DFT results

Ag₂Au [#70], Cu_{Au}, 1/8 substitution | TM (remark: doubtful: it includes the strain energy of another functional's geometry) | substitution energy E_sub: 0.47 eV
Ga₃Co₂Ca [#63], Li_{Ga} (9-fold site), 1/12 substitution | DFT-PBEsol | substitution energy E_sub: 0.97 eV